Calculated properties

formula	space group	case	theory	density of states within about 0.4 eV of the Fermi energy [states/eV per atom]
Si4Sn3Ge	P-43m	Ga substituting for Si, 6.25% Ga	LDA	0.161